Q: What does r2SCAN give for monoclinic cesium rubidium zirconium telluride CsRbZrTe₃ in P2₁/c?
A: The shear modulus is 5 GPa and the Young's modulus E is 15 GPa.

Q: What does HSE06 give for chalcopyrite BeSiN₂ in I4̄2d?
A: The theoretical energy gap is 4.88 eV.